DFT results

Crystal & Symmetry & System & Method & Remark & Result \\
\hline
monoclinic HfO2 & P21/c & Ag on Hf's site, net spin 0 μB at charge -1 and 1 μB at charge -2 & HISS & such barriers missed their lab check, and real ones can be far lower & E$_{b}$,n (classical, CC diagram, q = -1 before capture) 1.56 eV; Marcus-theory energy barrier to electron capture, initial charge -1 1.37 eV \\
GaN (gallium nitride) & - & $\mathrm{N_{Ga}}$ center, spin-polarized, total moment 0 μB at charge state 0 and 1 μB at charge state -1, not the lowest-energy structure but a metastable one at charge state 0 & HISS & such barriers missed their lab check, and real ones can be far lower & E$_{b}$,n (classical, CC diagram, q = 0 before capture) 0.31 eV; Marcus-theory energy barrier to electron capture, initial charge 0 0.14 eV; Marcus hole-capture barrier, q = -1 0.70 eV \\
β-gallium oxide & C2/m, no. 12 & $\mathrm{V_{Ga}}$ center, Ga site with 4 O ligands, mean bond length 1.84 Å, net spin moment 1 μB when the charge is -2 and 0 μB when it is -3, metastable geometry at charge -3 & HISS & one charge is never the lowest (negative U); an unsure charge correction; such barriers missed their lab check, and real ones can be far lower & E$_{b}$,n (classical, CC diagram, q = -2 before capture) 0.15 eV; Marcus-theory energy barrier to electron capture, initial charge -2 0.15 eV \\
InGaZnO$_{4}$ (IGZO) & P2/m, no. 10 & $\mathrm{V_{In}}$ center, cation-ordered model, 6-fold O-coordinated In site, mean neighbour distance 2.19 Å, spin moment 1 μB at charge -2 and 0 μB at charge -3 & DD-r2SCAN & such barriers missed their lab check, and real ones can be far lower & E$_{b}$,n (classical, CC diagram, q = -2 before capture) 0.07 eV; Marcus-theory energy barrier to electron capture, initial charge -2 0.10 eV; Marcus hole-capture barrier, q = -3 0.17 eV \\
β-silicon nitride & P6$_{3}$/m, no. 176 & $\mathrm{Ti_{i}}$ center, spin-polarized, total moment 2 μB at charge state 0 and 1 μB at charge state -1, not the lowest-energy structure but a metastable one at charge state -1 & HSE06 & one charge is never the lowest (negative U); such barriers missed their lab check, and real ones can be far lower & E$_{b}$,n (classical, CC diagram, q = 0 before capture) 0.02 eV; Marcus-theory energy barrier to electron capture, initial charge 0 0.03 eV \\
zinc-blende SiGe & F$\bar{4}$3m, no. 216 & $\mathrm{V_{Si}}$ center, ordered compound, not a random alloy, M$_{tot}$(q = -2) = 2 μB, M$_{tot}$(q = -3) = 1 μB & HSE06 & the spin is unsure; from an extrapolated curve; such barriers missed their lab check, and real ones can be far lower & classical barrier for hole capture at charge state -3 (configuration-coordinate diagram) 2.38 eV \\
Si (silicon) & - & $\mathrm{Se_{Si}}$–$\mathrm{V_{Si}}$ complex, overall spin moment 1 μB when the defect charge is +1, 2 μB when it is 0 & DD-r2SCAN & the spin is unsure; the carrier changes its orbital on the way; from an extrapolated curve; such barriers missed their lab check, and real ones can be far lower & E$_{b}$,n (classical, CC diagram, q = +1 before capture) 0.34 eV; classical barrier for hole capture at charge state 0 (configuration-coordinate diagram) 0.14 eV \\
4H-silicon carbide & - & $\mathrm{F_{C}}$–$\mathrm{V_{Si}}$ complex, hexagonal (h) C site and quasicubic (k) Si site, spin moment 0 μB (q = -1) and 1 μB (q = -2), metastable at q = -2 & HSE06 & such barriers missed their lab check, and real ones can be far lower & E$_{b}$,n (classical, CC diagram, q = -1 before capture) 0.01 eV; Marcus-theory energy barrier to electron capture, initial charge -1 0.02 eV \\
α-quartz silica & P3$_{2}$21, no. 154 & $\mathrm{H_{i}}$ center, overall spin moment 0 μB when the defect charge is +1, 1 μB when it is 0 & r2SCAN & a lower electronic state was found; one charge is never the lowest (negative U); one vibration describes it poorly; such barriers missed their lab check, and real ones can be far lower & classical barrier for hole capture at charge state 0 (configuration-coordinate diagram) 0.04 eV \\
diamond-cubic Ge & Fd-3m & Au on Ge's site, net spin 0 μB at charge -1 and 1 μB at charge -2 & HISS & the spin is unsure; such barriers missed their lab check, and real ones can be far lower & E$_{b}$,n (classical, CC diagram, q = -1 before capture) 0.12 eV; Marcus-theory energy barrier to electron capture, initial charge -1 0.10 eV; Marcus hole-capture barrier, q = -2 1.06 eV \\
corundum (alumina) & - & $\mathrm{Rh_{i}}$ center, overall spin moment 0 μB when the defect charge is -1, 1 μB when it is -2 & DD-r2SCAN & the same atoms are lower as another defect; from an extrapolated curve; such barriers missed their lab check, and real ones can be far lower & E$_{b}$,n (classical, CC diagram, q = -1 before capture) 0.03 eV; Marcus-theory energy barrier to electron capture, initial charge -1 0.03 eV \\
monoclinic zirconia & - & $\mathrm{Ru_{Zr}}$ center, overall spin moment 0 μB when the defect charge is -2, 1 μB when it is -3 & r2SCAN & a lower electronic state was found; one charge is never the lowest (negative U); one vibration describes it poorly; one charge would lose its carrier to a band; such barriers missed their lab check, and real ones can be far lower & E$_{b}$,n (classical, CC diagram, q = -2 before capture) 1.04 eV \\